At the LDA (VWN) level, P1 W1 (P-6m2) (at 2.5 GPa) shows a theoretical electronic band gap of 0.0 eV. In experiments on P1 W1 (B31, Pnma) at ambient pressure, the band gap is 0 eV (a metal, no gap).

According to GGA-PBEsol, Nb1 O8 Zr3 (Pmm2) (remark: doubtful) has a D(E) averaged from about 0.4 eV below to about 0.4 eV above EF of 0.302 states/eV per atom.